First-principles data

| Formula | Symmetry | Method | Remark | Result |
|---|---|---|---|---|
| TiAg$_2$Al | No. 123 | v2-sregTM | - | electronic DOS in a window of about ±0.2 eV centered on the Fermi energy 0.546 states/eV per atom; ⟨v$_F$⟩ 5.542 10⁵ m/s; largest atomic spin magnetic moment 0.756 Bohr magnetons |
| CuAuIn | No. 74 | PBEsol | doubtful | electronic DOS in a window of about ±0.2 eV centered on the Fermi energy 0.254 states/eV per atom |